DFT results

Na₂Pt₄SeS₅ (Cm) by GW (G₀W₀@HSE06) => theoretical bandgap 2.09 eV